1. orthorhombic tridymite (silica) in C222$_1$, orthorhombic, (110) surface, 13.2 Å thick layer: PBE CBM depth below vacuum 4.9 eV [experimental value: SiO2 (amorphous): electron affinity 0.9 eV (300 K, approximate)]
2. BeCd$_4$Se$_2$Te$_3$(010) in Cm, monoclinic, 6.5 Å thick layer: LAK CBM depth below vacuum 3.6 eV
3. WMoSSe$_3$ in Cm, monoclinic, 2D sheet, 1-layer slab: LDA (remark: doubtful) CBM depth below vacuum 4.2 eV
4. boron nitride (BN) in Fmm2, orthorhombic, 2D sheet, thickness of 3 layers: LAK CBM depth below vacuum 1.4 eV [experimental value: BN (cubic, F-43m): electron affinity -0.3 eV]
5. wurtzite aluminum phosphide(10$\bar{1}$0) in P6$_3$mc, hexagonal, 6.7 Å thick layer: BLYP CBM depth below vacuum 3.6 eV
6. zirconium titanate (ZrTiO$_4$) in Pc, monoclinic, (010) surface, 14.9 Å thick layer: PBEsol CBM depth below vacuum 4.2 eV
7. BiSbSeTe$_2$ in P2$_1$/m, monoclinic, 2D sheet, 1-layer slab: PBE+D3 CBM depth below vacuum 4.4 eV
8. P-gold(I) bromide, 2D sheet, 1-layer slab: PBE+D3 CBM depth below vacuum 2.8 eV
9. phenacite-type germanium nitride(0001), 7.7 Å thick layer: LDA CBM depth below vacuum 5.5 eV
10. Sb$_2$Se$_2$Te in R3m, rhombohedral, 2D sheet, 1-layer slab: PBE (remark: doubtful) CBM depth below vacuum 4.7 eV
11. GeSiN$_2$O(100) in P2$_1$, monoclinic, 9.7 Å thick layer: RPBE CBM depth below vacuum 3.8 eV
12. MgZnSe$_2$(11$\bar{2}$0) in R3m, rhombohedral, 4.1 Å thick layer: PBE+D3 CBM depth below vacuum 3.1 eV
13. Bi$_3$SbTe$_6$ in Pm, monoclinic, 2D sheet, 1-layer slab: HSE06@PBE CBM depth below vacuum 4.2 eV
14. Mo$_4$SeS$_3$Te$_4$, 2D sheet: rSCAN (remark: doubtful) CBM depth below vacuum 4.7 eV
15. Ga$_3$Sb$_2$P(010) in Imm2, orthorhombic, 18.7 Å thick layer: HSE06@PBE CBM depth below vacuum 4.0 eV
16. Cd5SSe2Te2 in R3m, (11-20) surface, 4.5 Å film: PBEsol CBM depth below vacuum 3.8 eV